Q: What does r²SCAN+rVV10 give for a (10-10) film of MgYTl (about 13 Å thick, with Al for the outermost Tl)?
A: The work function is 3.4 eV.

Q: What does DFT (r2SCAN) give for ZrGe (No. 63)?
A: The lattice constant a is 3.829 Å, the lattice constant b is 10.14 Å and the lattice constant c is 3.868 Å.

Q: What does DFT (PBEsol) give for a neutral missing silicon atom in ZrCuSiP (No. 129) (32 atoms per supercell) (remark: doubtful)?
A: The density of states within about 0.4 eV of the Fermi level is 0.223 states/eV per atom.

Task: estimate the DFT (PBEsol) result for a neutral Cs vacancy in Cs2KTiF6 (Fm-3m) (30-atom cell).
Answer: density of states within about 0.4 eV of the Fermi level 0.446 states/eV per atom, spin polarisation near the Fermi level 79.28 %, net spin moment of the cell 2 μB and largest spin moment on one atom 0.576 μB